| Formula | System | Theory | Remark | Area-normalised count of contacts from film zinc to electrode copper [per nm²] | Minimum d(Zn–Cu) across the interface (film Zn, electrode Cu) [Å] | Mean interfacial bond length between film Zn and electrode Cu [Å] | Area-normalised count of contacts from film magnesium to electrode copper [per nm²] | Minimum d(Mg–Cu) across the interface (film Mg, electrode Cu) [Å] | Mean interfacial bond length between film Mg and electrode Cu [Å] |
|---|---|---|---|---|---|---|---|---|---|
| a shorted capacitor of wurtzite Zn0.67Mg0.33O (0001) between Cu(111) electrodes | 8 cation planes thick, ordered alloy with zigzag chains of the rarer cation, fcc Cu strained to fit the film, abrupt single-domain model, at the interface that the polarization points toward | r2SCAN+rVV10 | not checked against measurements | 19.6 | 2.49 | 2.68 | 12.2 | 2.70 | 2.96 |